DFT results

- ScAsGa4Al2N8 [#119]: DFT (PBE) density of states within about 0.4 eV of the Fermi level 0.069 states/eV per atom
- Na3V6N11 [#100], uniaxially strained by -3% along [100], zero transverse strain: r2SCAN meta-GGA hole mass (harmonic mean over directions) 1.626 m_e, energy relative to the unstrained cell 4.159 meV/atom, uniaxial stress, positive in tension -3.137 GPa
- Ga2AlPAs2 [#44]: DFT (PBE) calculated band gap 0.94 eV
- ordered Ge0.375Si0.625 [#8]: PET-OMat-S (machine-learned potential) volume 22.5 Å³/atom
- SnSi5Ge6 [#115], shear strain of +3.38% between the [110] and [001] directions: DFT (PBE) mean distance to the nearest neighbour 2.444 Å, shortest distance from Sn to its first shell of neighbours 2.599 Å, longest distance from Sn to its first shell of neighbours 2.627 Å
- AuAgSn8 [#21]: DFT (PBEsol) density 8.392 g/cm³, mean distance to the nearest neighbour 2.856 Å, lattice constant a 6.495 Å, lattice constant b 11.68 Å, lattice constant c 6.543 Å, mean distance from the Ag site to its 8 nearest neighbours 2.878 Å
- CuBiO2 [Immm]: PET-MAD-S 1.6 (machine-learned potential) volume 16.3 Å³/atom
- GeSiN2O [Cm], +3% uniaxial strain along [010], other dimensions held: HSE06@PBE calculated smallest direct gap 4.623 eV
- ZnFePBr, sheet: DFT-LDA (remark: not the ground state; doubtful) work function 5.46 eV
- RuCo2Si6 [#164]: r2SCAN meta-GGA volume 13.3 Å³/atom
- MoS2, two-dimensional structure, +0.5% uniaxial strain along the shortest lattice vector: DFT (PBE) ionization energy 5.91 eV
- KLaTi2O6 [#38]: r2SCAN meta-GGA calculated smallest direct gap 2.521 eV